Calculated properties

Crystal; Symmetry; Functional; Result
Sc3MgGa2; P4/mmm; HSEsol; computed band gap 0.00 eV
GaCuOS; #166; DFT-r2SCAN; formation energy -0.82 eV per atom